Simulation summary

gas-phase dissociation ZrCl4(PMe3) → ZrCl3(PMe3) + Cl / PBE0-D3(BJ)//ωB97X-D3(BJ) (remark: not checked against measurements) / bond dissociation energy at 0 K: 4.62 eV
cleavage of the B(CF3)2–CF3 bond in gas-phase B(CF3)3 / r2SCAN-D4//ωB97X-D3(BJ) (remark: not checked against measurements) / bond dissociation energy at 0 K: 4.01 eV